ZrZn3 [Pm-3m]
functional: r²SCAN
mass per unit volume: 7.27 g/cm3
cohesive energy: 2.81 eV/atom
DOS at EF: 0.623 per eV per atom

Ni(BF4)F [P4/n]
functional: r²SCAN+U
mass per unit volume: 3.60 g/cm3
signed distance to the hull of all other phases (positive above): -9 meV atom⁻¹

Y2Pd [I4/mcm]
functional: r²SCAN
mass per unit volume: 6.15 g/cm3
signed distance to the hull of all other phases (positive above): 64 meV atom⁻¹
cohesive energy: 4.68 eV/atom
DOS at EF: 0.98 per eV per atom

tetragonal Na3AuO3 [P42/mnm]
functional: r²SCAN
mass per unit volume: 5.28 g/cm3
signed distance to the hull of all other phases (positive above): -42 meV atom⁻¹
cohesive energy: 3.37 eV/atom
measured: density = 5.2 g/cm³

orthorhombic GeAs [Cmce]
functional: r²SCAN
mass per unit volume: 4.30 g/cm3
signed distance to the hull of all other phases (positive above): 12 meV atom⁻¹
cohesive energy: 3.42 eV/atom
measured: GeAs (tetragonal high-pressure phase (distorted NaCl), quenched, I4mm): density = 6.1 g/cm³ (X-ray density)

Pt2AuCrO6 [C2/m]
functional: r²SCAN+U
mass per unit volume: 8.28 g/cm3
signed distance to the hull of all other phases (positive above): 113 meV atom⁻¹

Mn8Ga2Al7Sn [P4/nmm]
functional: r²SCAN
mass per unit volume: 5.46 g/cm3
signed distance to the hull of all other phases (positive above): 58 meV atom⁻¹
cohesive energy: 3.55 eV/atom
DOS at EF: 0.38 per eV per atom

rhombohedral CoPdPt [R3m]
functional: r²SCAN
mass per unit volume: 14.21 g/cm3
cohesive energy: 4.88 eV/atom
DOS at EF: 0.856 per eV per atom

ferroelectric Sn2P2S6
functional: r²SCAN+rVV10
mass per unit volume: 3.50 g/cm3
signed distance to the hull of all other phases (positive above): -26 meV atom⁻¹
cohesive energy: 3.68 eV/atom
measured: density = 3.54 g/cm³ (298 K)

tetragonal LaFe4Co5Si4 [I4/mcm]
functional: r²SCAN
mass per unit volume: 7.23 g/cm3
signed distance to the hull of all other phases (positive above): 120 meV atom⁻¹
cohesive energy: 4.98 eV/atom
DOS at EF: 0.64 per eV per atom

SbTe2 [P-3m1]
functional: r²SCAN+rVV10
mass per unit volume: 6.56 g/cm3
cohesive energy: 2.64 eV/atom
DOS at EF: 0.678 per eV per atom

Fe2B [P-62m]
functional: r²SCAN
mass per unit volume: 7.34 g/cm3
signed distance to the hull of all other phases (positive above): 78 meV atom⁻¹
cohesive energy: 5.34 eV/atom
DOS at EF: 0.66 per eV per atom
measured: Fe2B (I4/mcm): density = 7.3 g/cm³ (298 K)

triclinic Zn2Be8PoTe9 [P1]
functional: r²SCAN+rVV10
mass per unit volume: 5.47 g/cm3
signed distance to the hull of all other phases (positive above): 14 meV atom⁻¹
cohesive energy: 3.41 eV/atom

tetragonal Y4ON3 [P4/mmm]
functional: r²SCAN
mass per unit volume: 5.96 g/cm3
signed distance to the hull of all other phases (positive above): 21 meV atom⁻¹
cohesive energy: 6.50 eV/atom
DOS at EF: 0.15 per eV per atom

orthorhombic Li2HgCl4 [Cmmm]
functional: r²SCAN+rVV10
mass per unit volume: 4.11 g/cm3
signed distance to the hull of all other phases (positive above): 37 meV atom⁻¹
cohesive energy: 2.86 eV/atom

L12 YPd3
functional: r²SCAN
mass per unit volume: 9.87 g/cm3
signed distance to the hull of all other phases (positive above): -109 meV atom⁻¹
cohesive energy: 4.99 eV/atom
DOS at EF: 0.31 per eV per atom